MACE-MPA-0 (machine-learned potential) run on BaZnLa2O5 (Immm, orthorhombic) finished: E_f = -2.92 eV/atom
SevenNet-l3i5 (machine-learned potential) run on Hg2Cd2Se3Te (Pm, monoclinic) finished: volume per atom = 31.9 Å³/atom
v2-sregTM run on B4N3As (P3m1, trigonal) finished: calculated band gap = 0.00 eV
PBEsol run on RbInO2 (R-3m, rhombohedral) finished: E_f = -1.60 eV/atom
HSE06 run on B1 MgSe, -2.25% uniaxial strain along [111] finished: calculated lowest direct band-gap energy E_dir = 3.459 eV [expt.: unstrained MgSe (zincblende, F-43m): band gap 4.0 eV]
MACE-MPA-0 (machine-learned potential) run on LaSnSbO6 (P312, trigonal) (remark: without LO-TO splitting) finished: highest optical phonon frequency at Γ = 637 cm^-1
MS-B86bl run on Ga4Al2BP7 (R3m, rhombohedral) (remark: doubtful: it includes the strain energy of another functional's geometry) finished: E_f = -0.38 eV/atom
LDA+SOC run on PtAg5 (P-62m, hexagonal) (remark: doubtful: it includes the strain energy of another functional's geometry) finished: E_f = 0.05 eV/atom
HSEsol run on LuInN2 (I41/amd) finished: calculated band gap = 2.09 eV
DD-r²SCANH+SOC run on ordered Cd0.4Zn0.6Se (R3m, rhombohedral), on the lattice of Mg2Zn3Se5 finished: calculated lowest direct band-gap energy E_dir = 2.125 eV
rev-vdW-DF2 run on PbCd2SeS2 (Cm, monoclinic) (remark: doubtful) finished: electron effective mass = 0.49 m₀
LDA run on PbCdSn2Se4 (Pmmm, orthorhombic), +1.12% shear strain between [100] and [010] (remark: without LO-TO splitting) finished: highest optical phonon frequency at Γ = 148 cm^-1
LDA run on SrZn2InSi (I4mm, tetragonal) (remark: doubtful: it includes the strain energy of another functional's geometry) finished: E_f = -0.28 eV/atom
N12 run on KNa4CuO2Se (P4/mmm, tetragonal), +1.5% uniaxial strain along [001] finished: energy relative to the unstrained structure = 0.835 meV atom⁻¹, uniaxial stress σ (positive in tension) = 0.953 GPa
PBEsol run on YAgZn (P-6m2, hexagonal), on the lattice of YAgAl finished: calculated band gap = 0.00 eV
r2SCAN run on KClF (I4/mmm, tetragonal) finished: direction-averaged optical dielectric constant = 2.505, orientationally averaged refractive index in the long-wavelength limit = 1.583, optical anisotropy Δn (n_e − n_o) = 0.425
PET-OMAD-S (machine-learned potential) run on Mo4GeC2Sb (P-6m2, hexagonal) (remark: without LO-TO splitting) finished: highest optical phonon frequency at Γ = 618 cm^-1
r2SCAN run on Cd2SnO4 (Pbam, orthorhombic) finished: minimum optical phonon frequency ω_min at the Γ point (imaginary modes negative) = 76.91 cm^-1, average lattice thermal conductivity at 300 K = 6.993 W/mK, lattice thermal conductivity (κ_xx + κ_yy + κ_zz)/3 at 300 K with one isotope per element = 7.069 W/mK
PBEsol run on Li2InBS4 (I-4, tetragonal) finished: bulk modulus = 51 GPa
r2SCAN run on BaCo2Ge2 (I4/mmm), on the lattice of CaCo2Ge2 finished: calculated band gap = 0.00 eV
r2SCAN run on beta-Mo2N finished: calculated band gap = 0.00 eV [expt.: Mo2N (phase not stated): band gap 0 eV (a metal, no gap)]
DD-r²SCANH+SOC run on Li2Tl2STe3 (C2, monoclinic), -1% biaxial strain in the (001) plane finished: calculated band gap = 1.39 eV
HSE06 run on ZrNbTi2Ge2 (I4mm, tetragonal) finished: volume per atom = 17.0 Å³/atom
r2SCAN run on BaCu4P2 (Cmmm) finished: E_f = -0.49 eV/atom
r2SCAN run on Ag4S3O3 (P1, triclinic), at 2.5 GPa finished: maximum distance from O to its first-shell neighbors = 2.111 Å, volumetric strain = -4.810 %
PBEsol run on ZnInCd3 (Cm, monoclinic) finished: volume per atom = 22.1 Å³/atom
AM05 run on Ba4Li3AgP4 (Imm2) finished: directionally averaged hole effective mass (harmonic mean) = 0.308 m₀
WC run on SrYAgSe3 (Cmcm, orthorhombic) (remark: doubtful: it includes the strain energy of another functional's geometry) finished: E_f = -1.53 eV/atom
PBEsol run on ordered TaGe0.5Si1.5 (P4/nmm, tetragonal), on the lattice of W2GeSi3 finished: ab-plane electron-phonon resistivity at 300 K = 7.917 μΩ cm, phonon-limited resistivity along the c axis at 300 K = 10.08 μΩ cm, electron-phonon coupling constant λ = 0.250, mean free path of electrons at 300 K = 15.34 nm [expt.: unstrained TaGe0.5Si1.5 (alloy, P6222): resistivity 73 μΩ cm (298 K)]
optB86b-vdW run on TaRe3 (P4/nmm) finished: volume per atom = 15.6 Å³/atom
PBEsol run on CsK2ScP2O8 (P-3m1), +2.4% uniaxial strain along [11-20], other dimensions held finished: energy relative to the unstrained structure = 4.038 meV atom⁻¹, uniaxial stress σ (positive in tension) = 3.609 GPa
HSE06 run on cubic NbC, +2% biaxial strain in the (110) plane, other dimensions held finished: calculated band gap = 0.00 eV [expt.: unstrained NbC (NaCl type, Fm-3m): band gap 0 eV (a metal, no gap)]